DFT results

| Crystal | Case | Method | WBI(Re–Cl) | Lowest Wiberg bond index (WBI) among the rhenium–oxo bonds | Highest WBI among the Re–oxo bonds | Re–hydroxido Wiberg BO | Wiberg bond index between rhenium and the aqua ligand |
|---|---|---|---|---|---|---|---|
| aqueous [ReO3Cl(OH)(H2O)]⁻ | distorted octahedral, singlet | ωB97M-V/SMD//B3LYP-D4 with no outer waters | 0.35 | 1.46 | 1.55 | 0.62 | 0.16 |